Calculated properties

When EuAsO2I (space group Cmcm, no. 63) is calculated with r²SCAN, the total magnetic moment per atom is 1.40 Bohr magnetons per atom.
When Cs18Cu5O6Te6 (space group P-1, no. 2) is calculated with r²SCAN (remark: the magnetic order is undecided), the total magnetic moment per atom is 0.03 Bohr magnetons per atom.
When LaPt5Sb (space group R-3m, no. 166) is calculated with r²SCAN, the total magnetic moment per atom is 0.00 Bohr magnetons per atom.
When Mg3N2 (space group P63/mmc, no. 194) is calculated with r²SCAN, the total magnetic moment per atom is 0.00 Bohr magnetons per atom.
When LiCu3Cl4 (space group C2, no. 5) is calculated with r²SCAN, the total magnetic moment per atom is 0.00 Bohr magnetons per atom.
We ran r²SCAN on BaAuAs (space group I41md, no. 109) and found that its total magnetic moment per atom is 0.00 Bohr magnetons per atom.
When CaY3H6 (space group R-3m, no. 166) is calculated with r²SCAN, the total magnetic moment per atom is 0.00 Bohr magnetons per atom.
When YbMnB4 (space group P6/mmm) is calculated with r²SCAN, the total magnetic moment per atom is 0.45 Bohr magnetons per atom.